DFT results

Q: What does DFT-PBE give for TiSiO4 (R3m)?
A: The energy relative to the F-43m order is 12.48 meV/atom, the hole mass (harmonic mean over directions) is 1.521 m_e and the highest zone-centre vibration of the computed cell is 1152 cm⁻¹.

Task: estimate the vdW-DF result for tetragonal ZrPtGe (P4/nmm) (remark: doubtful: it includes the strain energy of another functional's geometry).
Answer: energy relative to the F-43m order 374.7 meV/atom

Q: What does DFT-PBE give for tetragonal BaSrHfZrO6 (P4/nmm) (remark: doubtful: it includes the strain energy of another functional's geometry)?
A: The energy relative to the F-43m order is 0.600 meV/atom.

Q: What does DFT (LDA) give for tetragonal NbNiSi (P4_222) (remark: doubtful: it includes the strain energy of another functional's geometry)?
A: The energy relative to the F-43m order is 315.8 meV/atom.

Q: What does DFT-PBE give for cubic PtCdPb (P-43m) (remark: doubtful)?
A: The energy relative to the F-43m order is 35.21 meV/atom.

Task: estimate the LAK result for CsRbSCl6 (P42/mmc) (remark: doubtful: it includes the strain energy of another functional's geometry).
Answer: energy relative to the F-43m order -1.124 meV/atom

Q: What does DFT (LDA) give for tetragonal MnPtSb (P4_2/mmc) (remark: doubtful: it includes the strain energy of another functional's geometry)?
A: The energy relative to the F-43m order is 198.9 meV/atom.